First-principles data

r2SCAN+rVV10, averaged at 300 K run on In3ICl2 in P21/m, no. 11 finished: direction-averaged hole mass = 0.32 mₑ